Calculated properties

Calculations on Pb3CdSe4 (Amm2) (at 2 GPa) with r²SCAN+rVV10 yield a median of the energy distribution of optical transitions of 3.066 eV.